{"formula": "Au2GeSSe2", "sg": "Imm2", "xc": "DFT (r2SCAN)", "formation energy [eV/atom]": -0.04}
{"formula": "ordered LaSe0.75S0.25At", "sg": "Cm, monoclinic", "xc": "rVV10", "formation energy [eV/atom]": -1.84}
{"formula": "TaHfB2", "sg": "Amm2, orthorhombic", "xc": "optB88-vdW", "formation energy [eV/atom]": -0.75}
{"formula": "B2NP", "sg": "I-42d, tetragonal", "xc": "LAK", "formation energy [eV/atom]": -0.43}
{"formula": "Pb3CdS4", "sg": "C2/m", "xc": "PET-OMAD-S (machine-learned potential)", "formation energy [eV/atom]": -0.54}
{"formula": "CdP2 (cadmium diphosphide)", "sg": "P-3m1, trigonal", "xc": "r2SCAN+rVV10", "formation energy [eV/atom]": 0.12}
{"formula": "AlCsTe2", "sg": "I4/mcm, tetragonal", "xc": "DFT (r2SCAN)", "formation energy [eV/atom]": -0.98}
{"formula": "SrCaMgPBi", "sg": "Cmc21", "xc": "DFT (r2SCAN)", "formation energy [eV/atom]": -1.09}